r²SCAN gives an N-vacancy center plus extra H in the near-interface region of the Si3N4/Si(001) structure (z = 0.3 Å into amorphous Si3N4, with z = 0 at interface 1) (remark: one site in one model; the defect moves or rebonds away from this site; the passivant doesn't stay bonded at the defect; includes a wider rearrangement of the stack; not checked against measurements) a binding energy of H referenced to interstitial H (4.3 Å into the amorphous Si3N4), Fermi energy at the VBM of Si, positive = bound of -0.48 eV and an Eb,H (positive if bound) w.r.t. interstitial H 4.3 Å into amorphous Si3N4 at mid-gap EF of Si of -0.48 eV.